Simulation summary

We ran DFT (PBEsol) on Co diffusion along the Σ7 (21-30)[0001] symmetric tilt grain boundary in hcp Ru (remark: the same calculation in r2SCAN missed its lab check) and found that its segregation energy from its most stable site in bulk Ru (negative if bound) is -0.46 eV. When B diffusion along the coincidence interface of Ru(0001) with Si-terminated 3C-SiC(111) (near-coincidence 4:3 cell, rotated through 30°, SiC layer under 1.4% and 1.4% in-plane strain) is calculated with RPBE (remark: the same calculation in r2SCAN missed its lab check; an idealized interface), the segregation energy from its most stable site in bulk Ru (negative if bound) is -1.30 eV. When interphase-boundary diffusion of Ta along coincidence-matched Ru(0001)/N-terminated TiN(111) (near-coincidence 16:13 cell, rotated through 13.9°, TiN layer under 0.3% and 0.3% in-plane strain) is calculated with RPBE (remark: the same calculation in r2SCAN missed its lab check; an idealized interface), the segregation energy from its most stable site in bulk Ru (negative if bound) is -1.72 eV.